[an optimally tuned hybrid (PBE-based, with a spin-orbit correction)] CdNaP (Pnma, no. 62): offset of the lowest direct gap above the band gap, calculated with the optimally tuned hybrid = 0.00 eV
[an optimally tuned hybrid (PBE-based, with a spin-orbit correction)] CaSrKNF2 (P3m1, no. 156): offset of the lowest direct gap above the band gap, calculated with the optimally tuned hybrid = 0.04 eV
[an optimally tuned hybrid (PBE-based, with a spin-orbit correction)] CsSi3BP4 (P2_1/m, no. 11): offset of the lowest direct gap above the band gap, calculated with the optimally tuned hybrid = 0.06 eV
[an optimally tuned hybrid (PBE-based, with a spin-orbit correction)] Ag2Hg2SiS5 (C2): offset of the lowest direct gap above the band gap, calculated with the optimally tuned hybrid = 0.00 eV